* monoclinic hafnium dioxide [No. 14], substitutional cadmium impurity at the hafnium site (Cd_Hf), charge -1, spin 1/2, about C1 symmetry, nucleus: Cd with 7 O at 2.15 to 2.46 Å, part of the defect, 2.46 Å from the atom with the most spin: r2SCAN on HSE06 geometries (remark: this charge is never the stable one) net unpaired spin inside the atomic Voronoi polyhedron 0.028 electrons